{"formula": "Y6AsSe5", "sg": "C2/m", "case": "neutral interstitial oxygen, 36-atom supercell, referenced to the pure elements", "xc": "DFT-PBEsol", "defect formation energy [eV]": -4.0}
{"formula": "Ca2ZrPd9 intermetallic", "sg": "P4/mmm", "case": "neutral zirconium on the calcium site, 24-atom supercell, referenced to the pure elements", "xc": "PET-OMat-S (machine-learned potential)", "defect formation energy [eV]": -1.4}
{"formula": "PdAg3 intermetallic", "sg": "P63/mmc", "case": "neutral palladium on the silver site, supercell size: 24 atoms, chemical potential limit: Pd-rich", "xc": "DFT-PBEsol", "defect formation energy [eV]": 0.0}
{"formula": "La3CoAl3Sn2", "sg": "P31m", "case": "neutral Co-on-La antisite, 27-atom cell, from the pure elements", "xc": "DFT-HSE06", "remark": "doubtful: it includes the strain energy of another functional's geometry", "defect formation energy [eV]": 1.6}